DFT results

Calculations on GaAl2B2N5 [Cm] with B3LYP yield a calculated lowest direct band-gap energy E_dir of 4.975 eV.